Calculated properties

Ta (space group Im-3m), (110) biaxial tension, equal in-plane strains, zero out-of-plane normal stress by r²SCAN (remark: past the first instability in r2SCAN) → Ta–Ta distance for the most elongated neighbor pair under 8% biaxial strain 3.567 angstrom, Ta–Ta distance for the most elongated neighbor pair under 10% biaxial strain 3.633 angstrom, Ta–Ta distance for the most elongated neighbor pair under 12% biaxial strain 3.699 angstrom, Ta–Ta distance for the most elongated neighbor pair under 14% biaxial strain 3.765 angstrom
gas-phase dissociative ionization e⁻ + NbO(OMe)3 → NbO(OMe)2⁺ + OCH3 + 2 e⁻ by B2GP-PLYP-D3(BJ)//ωB97X-D3(BJ) (remark: not checked against measurements) → thermodynamic energy threshold E_thr at 0 K 11.66 eV
SiMe2Cl2 adsorbed on Ru(0001), with a quarter layer of O in hcp hollows (2×2), coverage 0.99 per nm², reacted: split into SiC2H6Cl (on O and Ru) and Cl (on Ru), 1 Si-Cl bond opened by rev-vdW-DF2 (remark: not checked against measurements; other products may be lower) → ΔE_ads, reactive, from the gas phase (exothermic < 0) -1.96 eV
a-InGaZnO (In:Ga:Zn = 5:1:6), O atom (bonded to 2 In and 1 Zn; 2.89 Å from the defect) at an O vacancy holding one H (charge +1; as H on metal; the missing O was bonded to 3 In; nearest metals In at 2.1 Å, In at 2.3 Å, In at 2.6 Å, In at 2.9 Å and In at 3.3 Å) by r²SCAN (remark: not checked against measurements; a learned potential made the glass; without the cell's charged background, about 0.2 eV higher per unit of positive charge; with the core hole its sign may differ) → initial-state O 1s core-level binding energy shift relative to the O average in the defect-free film 0.02 eV, initial-state O 1s core-level shift (CLS) from the same atom's binding energy in the pristine structure 0.15 eV
RuSi (space group Pm-3m), interstitial O by r²SCAN (remark: not checked against measurements) → formation energy above that of the most favorable O site, at the Ru-rich extreme where the formation energy of a native defect falls to zero 1.69 eV, formation energy above that of the most favorable O site, at the Si-rich extreme where the formation energy of a native defect falls to zero 2.42 eV, defect formation energy relative to the lowest-energy O site, with chemical potentials halfway between their extremes 2.05 eV
transition state of the gas-phase reaction Ru(EtCp)2 + Si(NH2)4 → Ru(NHSi(NH2)3)(EtCp) + EtCpH, singlet path; second reactant: a molecular model of an amino group; surface modeled: silicon nitride; EtCpH: 1-ethylcyclopentadiene by ωB97X-D3(BJ) (remark: another of the model's groups binds in the highest saddle, which may lie too low) → forming H–C bond length 1.32 angstrom, MBO of the forming H–C bond 0.58
InGaZnO4 (space group P2/m), N on O's site next to a vacancy of O, with its cations ordered, on the O site with 2 Ga + 2 Zn neighbours at a mean 1.99 Å and the O site with 2 Ga + 2 Zn neighbours at a mean 2.03 Å, net spin 1 μB at charge 0 and 0 μB at charge -1 by HSE06 (remark: one charge is never the lowest (negative U); such barriers missed their lab check, and real ones can be far lower) → ΔEb for electron capture, q = 0 (classical, from potential energy curves along the configuration coordinate) 0.16 eV, Marcus barrier for electron capture in charge state 0 0.15 eV, hole capture barrier from Marcus theory (initial charge state -1) 0.80 eV
gaseous SiCl2(PMe3)⁻, doublet, anion of: dichloro(trimethylphosphine)silicon by ωB97X-D3(BJ) → shortest central atom–ligand distance d(Si–Cl) 2.364 angstrom, largest Si–Cl separation between centre and ligand 2.803 angstrom, Si-P internuclear distance 2.325 angstrom, Cl–Si–Cl angle 163 degrees, Cl-Si-P bond angle (min.) 73 degrees, maximum bond angle θ(Cl-Si-P) 89 degrees